Simulation summary

Crystal  Functional  Remark  Result
Fd-3m Ge(110) on I-42d CuAlSe2(110)  r²SCAN+rVV10 with HSE06 band edges  not checked against measurements  VBM of Ge relative to CuAlSe2 1.40 eV; CBM of Ge relative to CuAlSe2 -0.24 eV
BiAl0.75Sc0.25O3/CaTiO3, strained to BiAl0.75Sc0.25O3 (001)  a dielectric-dependent hybrid + spin-orbit coupling  this method failed a lab check: barrier for electrons  CBM of CaTiO3 relative to BiAl0.75Sc0.25O3 -0.152 eV
film of face-centered cubic Rh(110) on tetragonal CuAlS2(110)  r²SCAN+rVV10  -  shortest nearest-neighbour distance across the interface 2.22 angstrom; potential step due to the interface dipole -0.37 eV
film of CsCl-type TiTc(100) on cubic RuGe(100)  r²SCAN+rVV10  -  shortest nearest-neighbour distance across the interface 2.34 angstrom; potential step due to the interface dipole -0.33 eV